Calculated properties

Q: What does r2SCAN with HSE06 band edges give for Mg on Ga's site in Sr2LaGaO5 (Fmmm) (in the growth that favours it most)?
A: The formation energy with Fermi level in mid gap is -0.04 eV.

Q: What does r2SCAN with HSE06 band edges give for Al on Hf's site in Sr3CaHf4O12 (Pm) (site 2c at 0.99 0.25 0.47, in the growth that favours it most)?
A: The formation energy with Fermi level in mid gap is 0.13 eV.

Task: estimate the r2SCAN with HSE06 band edges result for a hydrogen vacancy in MgSO₄·H₂O (C2/c) (growth conditions giving the lowest defect formation energy).
Answer: formation energy with Fermi level in mid gap 0.09 eV

Task: estimate the r2SCAN with HSE06 band edges result for substitutional chlorine on the oxygen site in yttrium orthovanadate (I4₁/amd) (growth conditions giving the lowest defect formation energy) (remark: further charges may be stable).
Answer: formation energy with Fermi level in mid gap 0.96 eV

Q: What does r2SCAN+rVV10 with HSE06 band edges give for an oxygen antisite on the tellurium site in LiO₂Rb₅Te (P4/mmm) (growth conditions giving the lowest defect formation energy)?
A: The formation energy with Fermi level in mid gap is 1.04 eV.

Q: What does r2SCAN with HSE06 band edges give for a magnesium antisite on the titanium site in magnesium orthotitanate (P4₁22) (growth conditions giving the lowest defect formation energy) (remark: further charges may be stable)?
A: The formation energy with Fermi level in mid gap is 1.61 eV.

Q: What does r2SCAN with HSE06 band edges give for W on Nb's site in Ca3Al3NbSi2O14 (P321) (in the growth that favours it most)?
A: The formation energy with Fermi level in mid gap is -0.50 eV.

Q: What does r2SCAN with HSE06 band edges give for Nb on Ga's site in ZnInGaO4 (R3m) (in the growth that favours it most) (remark: further charges may be stable)?
A: The formation energy with Fermi level in mid gap is -1.24 eV.